monoclinic Sr2Ca2SnPb3Te8 in C2/m, #12 by HSE06 => mixing enthalpy with respect to P2/m SrCaSn2Te4 and P2/m SrCaPb2Te4 -0.900 meV atom⁻¹
Sr2Ca2Sn3PbTe8 in C2/m by PBEsol => mixing enthalpy with respect to P2/m SrCaSn2Te4 and P2/m SrCaPb2Te4 -1.152 meV atom⁻¹